zircon-type hafnium silicate, B incorporated on the Si sublattice paired with Y incorporated on the Hf sublattice, charge 0, Cs symmetry, local vibrational mode: the 2nd highest of 3; DFT-r2SCAN (remark: may lie within the host's longitudinal optical band); fractional contribution of the defect's boron atom to the kinetic energy of the mode: 0.44; fraction of the mode's kinetic energy on an O atom 1.38 Å from the defect's B (larger fraction of 2 such atoms): 0.13; mode kinetic energy fraction on O at 1.38 Å from the defect B atom (lower value of 2 such neighbors): 0.13; angle of the mode eigenvector to the crystallographic c axis at the defect's boron atom: 3 degrees
reaction RuF* → Ru* + F* on Ru/Si-terminated CsCl-type RuSi(110) precovered with 4.1 F per nm², 0.97 nm² of surface per periodic cell; harmonic transition-state theory on RPBE//rev-vdW-DF2 (remark: the surface itself rearranges); lg(k_fwd/s⁻¹) at 200 °C: 1.5; lg(k_fwd/s⁻¹) at 300 °C: 3.4; lg(k_fwd/s⁻¹) at 400 °C: 4.8; base-10 logarithm of the per-site reverse rate constant in s⁻¹ at 300 °C and unit coverages: 6.0
zinc-blende indium phosphide (F-43m), Cu incorporated on the In sublattice, N↑ − N↓ equivalent to 1 μB at q = -1 and 0 μB at q = -2; DFT-r2SCAN (remark: such values missed their lab check); PL FWHM (0 K, electron capture, initial charge -1): 0.11 eV; emission linewidth at 0 K for hole capture by the -2 charge state: 0.10 eV
β-Ga₂O₃ (010) surface without adsorbates, surface Ga atom (bonded to 3 O, and to C of the adsorbate; 0.1 Å above the adsorbate-free surface's top heavy atom; one of 2 alike) beside reacted AlEt3 (split into C4H10Al (on Ga and O) and C2H5 (on Ga)), adsorbed at a surface density of 0.73 × 10¹⁴ per cm²; r²SCAN+rVV10 (remark: the surface is metastable, as it has a lower form; other products may be lower); shortest Ga–O bond length: 1.87 Å; longest Ga–O bond length: 1.93 Å; r(Ga_surf–C_ads): 1.96 Å
interstitial sulfur in the subsurface region of stepped Ru(10-15), S areal density 1.0 nm⁻², energetically preferred site in the top 2.15 Å of the solid; rev-vdW-DF2 (remark: a host atom moved far off its site; metastable, as a structure with a displaced host atom lies lower); smallest of the three sulfur vibration frequencies in the rigid-lattice approximation: 252 cm-1; intermediate frequency among the three frozen-host vibrational modes of the sulfur atom: 296 cm-1; ν_max(S) (highest of 3 modes, fixed host): 453 cm-1
GaN(10-10) surface with one terminal Ga-F bond per top-layer Ga and one terminal N-H bond per top-layer N, etch step *GaF + *NH + HF(g) → *GaF-F + *NH-H (HF splitting its H-F bond over GaF and NH), computational cell spanning 0.99 nm² in the surface plane; rev-vdW-DF2//r²SCAN+rVV10 (remark: not checked against measurements); E(TS) − E(adsorbed reactants): 1.72 eV; transition-state energy relative to the separated reactants: 1.20 eV; backward barrier: 0.31 eV
a free-standing (010) film of 2 cation layers cut from polar orthorhombic (Pca21) HfO2, polar axis c, with 2 H2O taken up on each face per 26 Å² cell; r²SCAN+rVV10 (remark: not checked against measurements; the bare film is only metastable; sensitive to the arrangement of H); ΔIP vs. bare film (bulk VBM reference, mean of both surfaces): -0.48 eV
hydroxylated α-cristobalite SiO₂(101) (single silanols, 4.9 OH/nm²), band of the Si-O stretch of O bonded to Hf and Si (mixed with the O-C stretch of CH2 bonded to C and O; one mode per cell) at the reacting site after the step O-H* + Hf(OEt)4 → O-Hf(OEt)3* + EtOH, cell covering 1.6 square nanometres; DFT-PBEsol (remark: the product may have lower forms); mean length of the bonds involved in the stretch: 1.605 Å
non-crystalline In–Ga–Zn oxide with [In]:[Ga]:[Zn] = 1:4:1, Ga atom (with a share of the trapped electrons; neighbours O at 1.92 and 2.04 Å; nearest metal Zn at 2.68 Å; 2.22 Å from the defect) at an O vacancy holding one H (charge -1; as H on metal; the missing O was bonded to 1 In, 2 Ga and 1 Zn; nearest metals Zn at 2.1 Å, In at 2.2 Å, Ga at 2.2 Å, Ga at 2.8 Å and Zn at 3.1 Å); LAK on r²SCAN geometries (remark: such values missed their lab check; a learned potential made the glass; it may ionize in a larger cell; metals trap two of the electrons, and in HSE06 such forms are almost never as stable as charge +1; the sign means little, as η is near 1); ⁷¹Ga quadrupolar coupling constant C_Q: 34.3 MHz; asymmetry parameter η of the electric field gradient tensor: 0.95
the gas-phase abstraction Ta(CH3)3Cl2 + GeH3 → Ta(CH3)3Cl + GeH3Cl; PW6B95-D3(BJ)//ωB97X-D3(BJ) (remark: the same calculation in ωB97M-V missed its lab check on activation energies; a structure keeps a stray imaginary mode; strong spin-orbit coupling is left out); 298 K activation enthalpy for the doublet channel measured from the separated-reactant asymptote: 16.7 kJ mol⁻¹
the reaction RhCl(PF3)2* + Si* → Rh(PF3)2* + SiCl* on Rh(211) precovered with 4.5 Si per nm², 1.78 nm² cell; RPBE//rev-vdW-DF2 (remark: a bond is so stretched that an adsorbate may be little more than its pieces; it may split as it lands); E_a relative to separately adsorbed reactants: 0.85 eV
B diffusion in bulk Mo; DFT-r2SCAN (remark: this method missed its lab check); total activation energy for diffusion: 1.28 eV